DFT results

Formula & Space group & System & Functional & Ionisation energy [eV] \\
\hline
InGeS$_{3}$ & C2/m, No. 12 & ultrathin sheet, 2 layers thick & PBEsol+D3(BJ) & 5.40 \\